First-principles data

We ran transition-state theory on rev-vdW-DF2//r2SCAN+rVV10 on the reaction Ru(tmm)(CO)3 → Ru(tmm)(CO)2* + CO (Ru(tmm)(CO)3 = tricarbonyl(trimethylenemethane)ruthenium) at a full inhibitor layer of 2,2,6,6-tetramethyl-3,5-heptanedione (enol) (bound by Hthd + OH* → C11H19O2* + H2O; 1.4 per nm²) on amorphous SiO2 film surface with an areal OH density of 4.1/nm² (1.45 nm² cell, gas at 10 Pa) (remark: not checked against measurements; an unconfirmed saddle; one patch of a glass that a learned potential made; the reference layer relaxed to a lower form; the slab has a lower form; with estimated vibrations) and found that its Arrhenius Ea of the reaction from the adsorbed state at 250 °C is 2.35 eV, its log k (base 10, k in s⁻¹) for the surface reaction from the adsorbed state at 250 °C is -10.7, its decadic logarithm of the reverse reaction rate constant, k in s⁻¹, at 250 °C is 8.4 and its log10 of the reaction probability at 250 °C is -24.6.
When the reaction HfCp(OMe)3 → C8H13HfO3* + H* (by C-H scission; HfCp(OMe)3 = (cyclopentadienyl)trimethoxohafnium) at a full inhibitor layer of acetylacetone (enol) (bound by Hacac → C5H7O2* + ½ H2; 2.7 per nm²) on clean W(110) surface (1.48 nm² cell, gas at 10 Pa) is calculated with transition-state theory on r2SCAN+rVV10 (remark: not checked against measurements; with estimated vibrations), the Arrhenius Ea of the reaction from the adsorbed state at 250 °C is 1.11 eV, the log₁₀ of the Arrhenius prefactor for the surface reaction starting from the adsorbed state, in s⁻¹, at 250 °C is 7.1, the log k (base 10, k in s⁻¹) for the surface reaction from the adsorbed state at 250 °C is -3.6, the decadic logarithm of the reverse reaction rate constant, k in s⁻¹, at 250 °C is 6.7 and the log10 of the reaction probability at 250 °C is -16.6.
We ran transition-state theory on HSE06-D3(BJ)//r2SCAN+rVV10 on the reaction O-H* + MoO2Cl2 → O-MoO2Cl* + HCl on amorphous HfO2 film surface with an areal OH density of 6.7/nm² (1.19 nm² cell, gas at 10 Pa) (remark: r2SCAN+rVV10 missed its lab check on sticking probabilities; a lower path may exist; one patch of a glass that a learned potential made; with estimated vibrations) and found that its Arrhenius Ea of the reaction from the adsorbed state at 250 °C is 0.65 eV, its log k (base 10, k in s⁻¹) for the surface reaction from the adsorbed state at 250 °C is 7.1, its decadic logarithm of the reverse reaction rate constant, k in s⁻¹, at 250 °C is 11.8 and its log10 of the reaction probability at 250 °C is 0.0.
When the reaction Mo(CO)6 → Mo(CO)5* + CO at a full inhibitor layer of (dimethylamino)dimethyl(octyl)silane (bound by SiMe2(nOct)(NMe2) + H* → SiC10H23* + C2H7N; 2.7 per nm²) on amorphous Al2O3 film surface with an areal OH density of 7.2/nm² (1.11 nm² cell, gas at 10 Pa) is calculated with transition-state theory on optB88-vdW//r2SCAN+rVV10 (remark: not checked against measurements; from a constrained structure, not a true saddle; one patch of a glass that a learned potential made; the slab has a lower form; with estimated vibrations), the Arrhenius Ea of the reaction from the adsorbed state at 250 °C is 6.68 eV, the log k (base 10, k in s⁻¹) for the surface reaction from the adsorbed state at 250 °C is -52.1 and the log10 of the reaction probability at 250 °C is -59.4.
We ran transition-state theory on rev-vdW-DF2//r2SCAN+rVV10 on the reaction Ru(tmm)(CO)3 → Ru(tmm)(CO)2* + CO* (Ru(tmm)(CO)3 = tricarbonyl(trimethylenemethane)ruthenium) at a full inhibitor layer of hexafluoroacetylacetone (enol) (bound by Hhfac → C5HO2F6* + ½ H2; 2.8 per nm²) on bare TiN(100) (1.78 nm² cell, gas at 10 Pa) (remark: not checked against measurements; from a constrained structure, not a true saddle; its electronic state is in doubt; with estimated vibrations) and found that its Arrhenius Ea of the reaction from the adsorbed state at 250 °C is 4.03 eV, its log k (base 10, k in s⁻¹) for the surface reaction from the adsorbed state at 250 °C is -27.5 and its log10 of the reaction probability at 250 °C is -42.8.
When the reaction Mo(cht)(CO)3 → Mo(cht)(CO)2* + CO (Mo(cht)(CO)3 = tricarbonyl(cycloheptatriene)molybdenum) at a full inhibitor layer of butanal (bound by butanal → C4H8O*; 0.9 per nm²) on a-Si3N4 with an areal density of 4.3 per nm² for NH2 and 4.3 per nm² for NH (1.16 nm² cell, gas at 10 Pa) is calculated with transition-state theory on ωB97M-V//r2SCAN+rVV10 (remark: not checked against measurements; an unconfirmed saddle; its edge-sharing tetrahedra may be unusually reactive; one patch of a glass that a learned potential made; the slab has a lower form; with estimated vibrations), the Arrhenius Ea of the reaction from the adsorbed state at 250 °C is 1.41 eV, the log k (base 10, k in s⁻¹) for the surface reaction from the adsorbed state at 250 °C is -1.0, the decadic logarithm of the reverse reaction rate constant, k in s⁻¹, at 250 °C is 2.7 and the log10 of the reaction probability at 250 °C is -10.6.
When the reaction Ru(tmm)(CO)3 → C7H5O3Ru* + H* (by C-H scission; Ru(tmm)(CO)3 = tricarbonyl(trimethylenemethane)ruthenium) at a full inhibitor layer of butylphosphonic acid (bound by BuPO3H2 → PC4H10O3* + ½ H2; 5.7 per nm²), less one molecule per cell, on bare Ru(0001) (1.57 nm² cell, gas at 10 Pa) is calculated with transition-state theory on optB88-vdW//r2SCAN+rVV10 (remark: not checked against measurements; from a constrained structure, not a true saddle; the reference layer relaxed to a lower form; the top may be a constrained point on the way into the layer; with estimated vibrations), the Arrhenius Ea of the reaction from the adsorbed state at 250 °C is 2.20 eV, the log k (base 10, k in s⁻¹) for the surface reaction from the adsorbed state at 250 °C is -8.7, the decadic logarithm of the reverse reaction rate constant, k in s⁻¹, at 250 °C is 5.8 and the log10 of the reaction probability at 250 °C is -21.4.
We ran transition-state theory on r2SCAN+rVV10 on the reaction Ru(cymene)(chd) → Ru(cymene)* + chd (Ru(cymene)(chd) = (1,3-cyclohexadiene)(p-cymene)ruthenium) on amorphous WO3 with 4.1 OH per nm² (a model of tungsten's native oxide) (1.46 nm² cell, gas at 10 Pa) (remark: this method missed its lab check on sticking probabilities; a lower path may exist; an electron probably moves on adsorption; an upper limit; from a constrained structure, not a true saddle; one patch of a glass that a learned potential made; the adsorbed molecule is an ion; with estimated vibrations) and found that its Arrhenius Ea of the reaction from the adsorbed state at 250 °C is 1.93 eV, its log₁₀ of the Arrhenius prefactor for the surface reaction starting from the adsorbed state, in s⁻¹, at 250 °C is 13.5 and its log k (base 10, k in s⁻¹) for the surface reaction from the adsorbed state at 250 °C is -5.1.
We ran transition-state theory on optB88-vdW//r2SCAN+rVV10 on the reaction HfCl4 → HfCl3* + Cl* on clean Cu(111) surface (0.88 nm² cell, gas at 10 Pa) (remark: r2SCAN+rVV10 missed its lab check on sticking probabilities) and found that its Arrhenius Ea of the reaction from the adsorbed state at 250 °C is 0.08 eV, its log k (base 10, k in s⁻¹) for the surface reaction from the adsorbed state at 250 °C is 12.1, its decadic logarithm of the reverse reaction rate constant, k in s⁻¹, at 250 °C is 11.6 and its log10(forward TOF / s⁻¹) at 250 °C, without the back reaction is 4.1.
We ran transition-state theory on optB88-vdW//r2SCAN+rVV10 on the reaction Mo(C6H6)2 → Mo(C6H6)* + C6H6 on Si(100)-(2×1), with one H on each dimer atom (1.18 nm² cell, gas at 10 Pa) (remark: r2SCAN+rVV10 missed its lab check on sticking probabilities; a lower path may exist; other bonds change too; the saddle covers only part of the step) and found that its Arrhenius Ea of the reaction from the adsorbed state at 250 °C is 1.53 eV, its log k (base 10, k in s⁻¹) for the surface reaction from the adsorbed state at 250 °C is -1.5 and its decadic logarithm of the reverse reaction rate constant, k in s⁻¹, at 250 °C is 2.5.
When the reaction O-H* + AlMe2(OiPr) → O-AlMe2* + iPrOH (AlMe2(OiPr) = isopropoxodimethylaluminium) on Cu2O(100) with 5.6×10¹⁴ cm⁻² bridging OH (copper native oxide model) (1.43 nm² cell, gas at 10 Pa) is calculated with transition-state theory on r2SCAN+rVV10 (remark: this method missed its lab check on sticking probabilities; includes a rearrangement of the surface), the Arrhenius Ea of the reaction from the adsorbed state at 250 °C is 0.50 eV, the log₁₀ of the Arrhenius prefactor for the surface reaction starting from the adsorbed state, in s⁻¹, at 250 °C is 13.5 and the log k (base 10, k in s⁻¹) for the surface reaction from the adsorbed state at 250 °C is 8.6.
When the reaction O-H* + Hf(MeCp)2Me2 → O-Hf(MeCp)2Me* + CH4 (Hf(MeCp)2Me2 = dimethylbis(methylcyclopentadienyl)hafnium) on hydroxylated m-ZrO2(-111) with 4.5 × 10¹⁴ bridging OH/cm² (1.33 nm² cell, gas at 10 Pa) is calculated with transition-state theory on HSE06-D3(BJ)//r2SCAN+rVV10 (remark: r2SCAN+rVV10 missed its lab check on sticking probabilities; a lower path may exist), the Arrhenius Ea of the reaction from the adsorbed state at 250 °C is 0.36 eV, the log k (base 10, k in s⁻¹) for the surface reaction from the adsorbed state at 250 °C is 8.2, the decadic logarithm of the reverse reaction rate constant, k in s⁻¹, at 250 °C is -9.3 and the log10 of the reaction probability at 250 °C is 0.0.